Simulation summary

| formula | system | method | remark | shortest bond length Al-Al [Å] | longest bond length Al-Al [Å] | bond length Al-N (to the adsorbate) [Å] |
|---|---|---|---|---|---|---|
| pristine aluminum (111) substrate | surface Al atom (bonded to 6 Al, and to N of the adsorbate; 0.4 Å above the adsorbate-free surface's top heavy atom; one of 3 alike) beside reacted Sn(NMe2)4 (split into C6H18N3Sn (on Al) and C2H6N (on Al)), coverage 0.91 per nm² | r2SCAN+rVV10 | other products may be lower | 2.80 | 2.99 | 1.93 |